{"formula": "ZrSi₂", "sg": "Cmcm", "case": "Zn in dilute solid solution", "xc": "r2SCAN meta-GGA", "remark": "it replaces Si; with a chemical potential of -0.01 eV for the replaced atom", "impurity solution energy relative to its pure element [eV]": 0.07}
{"formula": "YMgAg", "sg": "P-62m", "case": "Mn in dilute solid solution", "xc": "r2SCAN meta-GGA", "remark": "it replaces Ag; with a chemical potential of -0.63 eV for the replaced atom", "impurity solution energy relative to its pure element [eV]": 0.29}
{"formula": "Mo", "sg": "Im-3m", "case": "S in dilute solid solution", "xc": "r2SCAN meta-GGA", "remark": "it replaces Mo", "impurity solution energy relative to its pure element [eV]": 1.24, "E_sol at the solubility limit [eV]": 2.70, "ΔV [Å³ per solute atom]": -3.9, "binding energy Eb of the most strongly bound adjacent solute–vacancy pair [eV]": 0.80}
{"formula": "Sr2RhO4", "sg": "I4/mmm", "case": "dilute Cu solute", "xc": "r2SCAN meta-GGA", "remark": "it replaces Rh; with a chemical potential of -1.28 eV for the replaced atom", "impurity solution energy relative to its pure element [eV]": -0.50}